Calculated properties

| Formula | Space group | Theory | Compression modulus [GPa] |
|---|---|---|---|
| PbCaSO$_6$ | P312, #149 | HISS+SOC | 120 |
| Al$_2$RuZr | F-43m, #216 | PBEsol | 159 |
| InLaSe$_2$ | Amm2, #38 | LDA | 69 |
| In$_3$P$_2$Sb | P-4m2, #115 | PBEsol | 57 |
| Sn5Se3Te2 | C2/m | PBEsol | 51 |
| Hg4S3Te | Cm | Stillinger-Weber (force field) | 60 |
| CoNb$_3$ | Pm-3n, #223 | MACE-MPA-0 (machine-learned potential) | 206 |
| Cu$_4$Ca$_2$SeS$_3$ | Cm, #8 | PET-MAD-S 1.6 (machine-learned potential) | 75 |